We ran HSE06 + spin-orbit coupling on holes in Ca2TiO4 (Fddd, orthorhombic) and found that its Seebeck coefficient at 300 K (doping 1e+18 per cm³) is 714 μV/K, its Seebeck coefficient at 300 K (doping 1e+19 per cm³) is 516 μV/K, its Seebeck coefficient at 300 K (doping 1e+20 per cm³) is 322 μV/K and its Seebeck coefficient at 300 K (doping 1e+21 per cm³) is 148 μV/K.